Relaxed structures from a DFT study of S on P's site at the P core of the 90° Shockley partial in InP (F-43m)

They can include metastable forms and reference structures, such as a clean host or a free molecule. Learned potentials proposed many of the starting structures, and made any amorphous part.

The defect in the dipole's cell (In288P287S, charge -1), relaxed in r2SCAN:
576
Lattice="20.4103 -20.5032 0.021 22.9027 20.5032 -0.0398 0 0 16.707" pbc="T T T"
P 21.217 -17.524 0.029
In 23.613 -16.661 0.024
P 16.273 -14.1 0.035
P 23.508 -14.102 0.011
In 18.692 -13.243 0.024
P 11.416 -10.689 0.041
P 18.669 -10.681 0.013
In 13.838 -9.812 0.013
In 8.951 -6.373 0.029
P 37.678 -3.916 0.018
P 8.854 -3.817 0.027
In 3.965 -2.982 0.024
In 1.12 0.424 0.027
In 8.191 0.406 0.042
In 39.277 3.843 0.012
P 31.884 6.339 0.048
P 24.598 6.416 -0.014
P 17.436 6.454 -0.011
In 34.308 7.224 0.019
In 19.829 7.286 -0.018
In 27.022 7.256 -0.002
P 19.838 9.836 -0.01
P 27.053 9.819 -0.001
In 15.028 10.669 0.01
In 22.233 10.694 -0.012
In 29.473 10.676 0.017
P 14.982 13.219 0.05
P 29.44 13.24 -0.002
P 22.18 13.251 -0.01
In 17.376 14.046 -0.01
In 24.585 14.102 -0.011
P 24.457 16.658 -0.019
In 19.627 17.492 -0.012
P 3.544 -0.443 0.084
P 36.87 2.924 0.051
In 31.868 3.752 0.087
In 14.544 0.597 0.189
S 34.426 -0.315 1.473
In 12.057 0.598 1.462
P 12.753 -3.723 1.932
In 12.671 -6.303 2.037
P 27.245 -3.853 2.045
In 29.658 -3.042 2.03
P 30.202 -0.499 1.969
P 22.965 -0.428 2.035
In 25.418 0.435 1.951
P 11.425 3.042 2.011
P 25.712 2.987 2.046
In 6.759 3.901 2.037
In 13.786 3.949 2.037
In 9.071 7.298 2.02
P 17.623 -17.506 2.131
In 20.033 -16.65 2.121
P 19.913 -14.094 2.108
P 27.088 -14.054 2.065
In 15.027 -13.271 2.125
In 22.319 -13.24 2.098
P 15.035 -10.689 2.11
P 22.286 -10.682 2.088
P 29.459 -10.661 2.058
In 31.869 -9.856 2.061
In 10.215 -9.772 2.13
In 17.461 -9.825 2.104
In 24.686 -9.818 2.079
P 17.516 -7.257 2.101
P 24.724 -7.262 2.071
P 31.859 -7.315 2.05
P 10.231 -7.184 2.115
In 19.943 -6.403 2.086
In 27.126 -6.412 2.057
In 34.191 -6.319 2.118
P 5.225 -3.819 2.123
P 20.101 -3.842 2.085
P 34.062 -3.744 2.122
In 36.511 -3.124 2.139
In 22.529 -2.967 2.058
In 15.279 -2.929 2.054
P 36.424 -0.553 2.102
P 15.906 -0.442 2.108
In 4.793 0.431 2.148
In 18.277 0.429 2.091
In 40.88 0.45 2.082
P 4.395 2.978 2.086
P 18.504 2.987 2.068
In 35.548 3.692 2.143
In 28.171 3.808 2.059
In 20.897 3.856 2.066
P 35.511 6.303 2.106
P 21.003 6.413 2.071
P 28.244 6.38 2.08
P 13.839 6.483 2.066
In 30.678 7.228 2.136
In 16.239 7.285 2.075
In 23.404 7.28 2.074
P 16.236 9.831 2.087
P 23.435 9.839 2.079
P 30.705 9.813 2.106
In 18.632 10.67 2.079
In 25.846 10.695 2.084
P 18.579 13.219 2.084
P 25.812 13.257 2.082
In 20.965 14.087 2.081
In 28.228 14.124 2.089
P 20.838 16.642 2.076
In 23.226 17.508 2.07
P 22.87 20.056 2.076
In 7.648 -2.917 2.153
P 7.246 -0.377 2.261
P 33.01 2.958 2.282
In 32.431 0.512 2.828
P 12.32 -0.419 3.852
In 28.879 0.402 3.967
P 28.253 -7.321 4.148
In 30.665 -6.573 4.147
P 30.662 -4.05 4.122
P 23.692 -3.843 4.145
In 26.101 -2.985 4.127
In 11.645 -2.885 4.091
P 26.477 -0.44 4.092
In 21.793 0.437 4.146
P 14.922 2.976 4.109
P 22.085 2.989 4.147
P 7.877 3.107 4.148
In 17.308 3.84 4.147
In 10.267 3.945 4.109
In 24.504 3.855 4.133
P 10.258 6.489 4.109
P 12.637 9.846 4.147
P 21.23 -17.519 4.21
In 23.63 -16.66 4.2
P 16.292 -14.08 4.21
P 23.509 -14.105 4.186
In 18.71 -13.234 4.197
In 25.904 -13.247 4.17
P 11.421 -10.677 4.215
P 18.682 -10.676 4.187
P 25.857 -10.695 4.165
In 28.255 -9.862 4.15
In 13.834 -9.767 4.188
In 21.095 -9.824 4.177
P 21.142 -7.266 4.168
P 13.86 -7.182 4.16
In 16.31 -6.363 4.184
In 23.548 -6.399 4.156
In 9.031 -6.241 4.206
P 37.712 -3.924 4.22
P 16.431 -3.8 4.185
P 9.068 -3.634 4.211
In 3.942 -2.993 4.203
In 18.898 -2.961 4.164
P 3.554 -0.448 4.194
P 19.362 -0.43 4.217
P 39.729 -0.433 4.175
In 1.152 0.434 4.184
In 14.716 0.402 4.185
In 37.335 0.513 4.234
P 29.362 2.938 4.175
P 36.883 3.02 4.234
In 39.317 3.87 4.181
P 17.404 6.4 4.158
P 24.615 6.419 4.154
In 34.317 7.239 4.191
In 12.654 7.306 4.151
In 19.801 7.253 4.158
In 27.036 7.277 4.161
P 19.825 9.808 4.163
P 27.079 9.847 4.168
In 15.028 10.689 4.156
In 22.22 10.677 4.168
In 29.501 10.731 4.183
P 14.983 13.241 4.158
P 22.173 13.233 4.168
P 29.509 13.312 4.171
In 17.387 14.034 4.186
In 24.576 14.09 4.169
P 24.442 16.645 4.163
In 19.648 17.513 4.165
P 31.875 6.385 4.269
In 32.962 -3.089 4.35
In 8.363 0.588 4.39
In 31.836 3.817 4.365
P 32.26 -0.639 5.195
In 10.85 0.59 5.653
P 30.159 -0.632 5.934
P 29.449 -10.676 6.244
P 24.707 -7.274 6.248
In 27.111 -6.448 6.24
P 27.195 -3.895 6.229
P 20.102 -3.846 6.241
In 29.594 -3.132 6.199
In 22.526 -2.975 6.232
P 36.168 -0.487 6.222
P 22.949 -0.437 6.231
In 25.354 0.461 6.195
P 11.433 3.041 6.172
P 18.48 2.983 6.239
P 25.685 3.006 6.234
In 20.888 3.842 6.232
In 13.822 3.864 6.211
In 28.126 3.853 6.228
P 13.833 6.421 6.219
P 20.997 6.402 6.244
In 9.066 7.281 6.212
In 16.221 7.274 6.239
In 23.402 7.265 6.242
P 16.223 9.828 6.242
P 17.617 -17.513 6.316
In 20.03 -16.655 6.302
P 19.909 -14.098 6.29
P 27.082 -14.065 6.273
In 15.075 -13.216 6.298
In 22.317 -13.248 6.278
P 15.053 -10.65 6.275
P 22.279 -10.689 6.268
In 31.852 -9.865 6.264
In 10.217 -9.767 6.302
In 17.479 -9.811 6.274
In 24.678 -9.827 6.251
P 17.528 -7.252 6.259
P 31.847 -7.327 6.261
P 10.231 -7.18 6.293
In 34.238 -6.503 6.308
In 19.952 -6.401 6.254
In 12.671 -6.3 6.273
P 5.205 -3.85 6.283
P 12.742 -3.716 6.273
In 36.522 -3.042 6.282
In 7.615 -2.925 6.278
In 15.247 -2.91 6.296
P 6.998 -0.436 6.325
In 4.63 0.423 6.321
In 18.12 0.437 6.291
In 40.916 0.443 6.253
P 4.382 2.981 6.276
In 6.756 3.888 6.264
In 35.651 3.867 6.343
P 28.23 6.415 6.259
P 35.557 6.423 6.294
In 30.654 7.285 6.329
P 23.432 9.825 6.253
P 30.697 9.854 6.287
In 18.629 10.646 6.254
In 25.845 10.678 6.257
P 18.591 13.194 6.262
P 25.803 13.238 6.255
In 20.971 14.087 6.256
In 28.218 14.099 6.257
P 20.844 16.644 6.255
In 23.233 17.513 6.257
P 22.92 20.069 6.256
P 34.19 -3.958 6.383
P 15.66 -0.374 6.409
P 33.229 2.959 6.448
In 33.876 0.487 6.847
P 10.581 -0.438 8.029
In 29.073 0.443 8.13
P 26.599 -0.43 8.222
In 25.894 -13.202 8.347
P 25.87 -10.653 8.342
In 28.275 -9.82 8.33
P 21.131 -7.264 8.349
P 28.301 -7.267 8.33
P 13.891 -7.231 8.338
In 23.541 -6.4 8.337
In 30.704 -6.436 8.342
P 30.782 -3.873 8.32
P 16.48 -3.842 8.341
P 23.684 -3.84 8.324
In 18.923 -2.983 8.336
In 26.092 -2.962 8.304
In 11.272 -2.906 8.267
P 39.759 -0.455 8.34
P 19.36 -0.449 8.328
In 21.764 0.442 8.303
In 37.363 0.392 8.278
P 7.934 2.979 8.329
P 22.068 2.99 8.326
P 29.384 2.98 8.294
P 15.001 3.109 8.324
In 10.293 3.893 8.273
In 17.373 3.913 8.33
In 24.486 3.863 8.324
P 10.253 6.44 8.291
P 24.596 6.418 8.339
P 17.432 6.459 8.329
In 12.654 7.25 8.308
In 19.829 7.282 8.336
P 12.646 9.791 8.312
P 19.837 9.831 8.346
In 15.039 10.634 8.348
In 22.234 10.689 8.342
P 22.182 13.246 8.347
In 17.388 14.028 8.343
In 24.588 14.098 8.347
P 24.461 16.654 8.345
In 19.642 17.491 8.348
P 21.222 -17.522 8.396
In 23.618 -16.658 8.383
P 16.278 -14.094 8.391
P 23.511 -14.099 8.368
In 18.698 -13.24 8.38
P 11.413 -10.666 8.4
P 18.671 -10.678 8.368
In 13.84 -9.801 8.371
In 21.086 -9.825 8.356
In 8.952 -6.372 8.387
In 16.331 -6.396 8.352
P 37.695 -3.927 8.363
P 8.855 -3.816 8.382
In 3.97 -2.985 8.383
In 1.141 0.428 8.419
In 8.193 0.404 8.396
P 36.882 2.932 8.405
In 39.295 3.849 8.373
P 31.876 6.37 8.406
In 27.019 7.261 8.353
In 34.303 7.253 8.384
P 27.052 9.823 8.354
In 29.472 10.68 8.385
P 15 13.179 8.384
P 29.441 13.243 8.358
P 3.558 -0.445 8.453
In 14.548 0.596 8.544
In 31.862 3.792 8.476
In 33.191 -3.096 8.555
P 33.939 -0.637 9.237
In 12.06 0.595 9.816
P 35.973 -0.633 10.181
P 12.753 -3.724 10.288
P 29.985 -0.499 10.269
In 25.363 0.446 10.314
P 27.081 -14.064 10.42
P 22.278 -10.689 10.443
P 29.443 -10.687 10.414
In 31.855 -9.909 10.416
In 24.678 -9.825 10.434
P 31.839 -7.376 10.41
P 24.711 -7.271 10.423
In 19.935 -6.408 10.439
In 27.112 -6.426 10.412
In 12.67 -6.304 10.396
P 27.212 -3.868 10.388
P 20.085 -3.847 10.436
In 22.508 -2.971 10.407
In 29.611 -3.044 10.398
In 15.28 -2.929 10.411
P 22.928 -0.43 10.39
In 18.282 0.43 10.448
P 4.395 2.973 10.443
P 11.425 3.037 10.364
P 18.501 2.99 10.42
P 25.703 2.991 10.399
In 28.162 3.819 10.414
In 6.757 3.893 10.392
In 13.786 3.943 10.39
In 20.897 3.852 10.423
P 21.001 6.409 10.427
P 28.239 6.387 10.437
P 13.839 6.476 10.418
In 9.063 7.277 10.374
In 16.242 7.271 10.426
In 23.403 7.275 10.432
P 16.237 9.815 10.439
P 23.433 9.835 10.435
In 18.63 10.665 10.435
In 25.845 10.691 10.443
P 18.579 13.216 10.443
P 25.812 13.252 10.44
In 20.965 14.085 10.437
In 28.228 14.122 10.449
P 20.835 16.64 10.439
In 23.222 17.507 10.43
P 22.835 20.054 10.442
P 17.616 -17.516 10.496
In 20.027 -16.655 10.483
P 19.905 -14.1 10.467
In 15.017 -13.279 10.479
In 22.312 -13.246 10.454
P 15.029 -10.697 10.464
In 10.212 -9.775 10.497
In 17.455 -9.831 10.458
P 17.509 -7.263 10.455
P 10.23 -7.186 10.474
In 34.222 -6.559 10.526
P 5.228 -3.821 10.482
In 36.506 -3.15 10.466
In 7.651 -2.92 10.51
P 15.91 -0.442 10.465
In 4.804 0.428 10.512
In 40.83 0.436 10.465
In 35.53 3.695 10.481
P 35.498 6.3 10.457
In 30.68 7.213 10.517
P 30.705 9.802 10.471
P 7.255 -0.38 10.618
P 33.011 2.886 10.606
P 34.159 -4.03 10.67
In 32.29 0.417 10.877
P 12.323 -0.421 12.208
In 28.799 0.416 12.328
In 11.646 -2.886 12.448
P 26.416 -0.447 12.447
P 23.501 -14.111 12.541
In 25.896 -13.257 12.525
P 18.664 -10.7 12.54
P 25.845 -10.707 12.519
In 28.242 -9.881 12.506
In 13.824 -9.786 12.546
In 21.078 -9.84 12.531
P 21.127 -7.281 12.521
P 28.233 -7.343 12.5
P 13.856 -7.198 12.516
In 30.647 -6.607 12.501
In 16.305 -6.372 12.54
In 23.532 -6.41 12.508
P 30.622 -4.095 12.458
P 23.663 -3.854 12.493
P 16.429 -3.807 12.542
In 18.896 -2.966 12.523
In 26.066 -2.991 12.469
P 3.547 -0.451 12.547
P 39.528 -0.447 12.477
In 1.142 0.428 12.535
In 14.719 0.401 12.541
In 21.797 0.432 12.521
In 37.01 0.382 12.497
P 29.343 2.928 12.522
P 14.922 2.975 12.465
P 22.084 2.985 12.505
P 7.877 3.101 12.502
In 17.308 3.838 12.503
In 24.504 3.849 12.496
In 39.255 3.814 12.532
In 10.267 3.937 12.464
P 17.401 6.398 12.518
P 24.613 6.413 12.512
P 10.255 6.478 12.464
In 12.652 7.288 12.507
In 19.798 7.252 12.514
In 27.034 7.271 12.524
P 12.638 9.824 12.505
P 19.821 9.808 12.521
P 27.078 9.842 12.526
In 15.045 10.621 12.539
In 22.218 10.675 12.523
In 29.501 10.723 12.544
P 22.171 13.232 12.524
P 29.509 13.306 12.529
In 17.38 14.049 12.536
In 24.573 14.088 12.524
P 24.44 16.643 12.518
In 19.621 17.521 12.515
P 21.228 -17.524 12.565
In 23.627 -16.665 12.554
P 16.258 -14.126 12.562
In 18.678 -13.262 12.552
P 11.415 -10.709 12.572
In 9.03 -6.244 12.564
P 37.687 -3.903 12.576
P 9.069 -3.638 12.567
In 3.94 -2.994 12.558
P 19.363 -0.433 12.578
P 36.816 2.936 12.565
P 31.876 6.287 12.623
In 34.297 7.197 12.56
P 15.014 13.154 12.581
In 32.916 -3.137 12.729
In 8.369 0.585 12.747
In 31.86 3.68 12.756
P 32.206 -0.649 13.246
In 10.854 0.588 14.01
P 30.171 -0.674 14.179
In 29.55 -3.159 14.528
In 40.825 0.424 14.539
P 11.434 3.039 14.529
In 20.01 -16.668 14.648
P 19.894 -14.11 14.641
P 27.08 -14.069 14.627
In 15.031 -13.272 14.65
In 22.303 -13.257 14.63
P 15.035 -10.693 14.627
P 22.268 -10.699 14.621
P 29.444 -10.684 14.597
In 31.849 -9.875 14.616
In 17.46 -9.835 14.627
In 24.667 -9.836 14.605
P 17.52 -7.271 14.612
P 24.692 -7.284 14.599
P 31.834 -7.342 14.613
P 10.231 -7.193 14.647
In 27.094 -6.458 14.589
In 19.944 -6.411 14.61
In 12.669 -6.307 14.627
P 5.204 -3.85 14.635
P 20.102 -3.854 14.598
P 27.153 -3.907 14.563
P 12.742 -3.722 14.628
In 22.528 -2.981 14.595
In 36.468 -3.047 14.65
In 7.615 -2.926 14.632
P 22.968 -0.443 14.604
In 25.385 0.445 14.593
P 4.383 2.979 14.628
P 18.48 2.981 14.596
P 25.687 2.994 14.595
In 20.888 3.84 14.589
In 28.13 3.835 14.59
In 6.757 3.884 14.617
In 13.822 3.863 14.569
P 35.522 6.313 14.643
P 13.833 6.419 14.58
P 20.996 6.401 14.599
P 28.234 6.4 14.617
In 9.064 7.275 14.565
In 16.224 7.261 14.609
In 23.401 7.264 14.598
P 16.23 9.811 14.634
P 23.431 9.824 14.607
P 30.7 9.824 14.636
In 18.625 10.657 14.609
In 25.843 10.676 14.612
P 18.583 13.207 14.616
P 25.802 13.237 14.609
In 20.964 14.093 14.608
In 28.216 14.099 14.609
P 20.831 16.65 14.6
In 23.219 17.518 14.602
P 22.859 20.069 14.575
P 17.593 -17.526 14.656
In 10.216 -9.783 14.654
In 34.216 -6.492 14.673
In 15.247 -2.914 14.652
P 36.037 -0.519 14.664
P 6.998 -0.437 14.678
In 4.63 0.421 14.668
In 18.121 0.434 14.651
In 35.539 3.716 14.697
In 30.669 7.246 14.669
P 34.138 -3.965 14.766
P 15.66 -0.376 14.766
P 33.16 2.693 14.844
In 33.546 0.015 15.343
P 10.578 -0.439 16.384
In 29.245 0.399 16.484
P 30.752 -3.88 16.633
In 11.271 -2.908 16.619
P 26.709 -0.441 16.591
In 37.381 0.401 16.623
In 10.294 3.899 16.628
P 10.255 6.446 16.647
In 25.892 -13.204 16.699
P 25.867 -10.657 16.694
In 21.084 -9.825 16.71
In 28.27 -9.82 16.681
P 21.134 -7.264 16.703
P 28.29 -7.27 16.677
P 13.892 -7.24 16.69
In 16.331 -6.401 16.705
In 23.545 -6.399 16.693
In 30.69 -6.426 16.684
P 16.484 -3.846 16.695
P 23.702 -3.838 16.684
In 18.929 -2.986 16.693
In 26.116 -2.959 16.665
In 33.001 -2.613 16.673
P 19.367 -0.452 16.686
P 39.778 -0.454 16.678
In 21.775 0.437 16.666
P 7.935 2.982 16.683
P 22.071 2.988 16.681
P 29.393 2.955 16.653
P 15.001 3.11 16.68
In 17.374 3.91 16.689
In 24.489 3.86 16.68
In 12.655 7.262 16.666
P 12.644 9.803 16.671
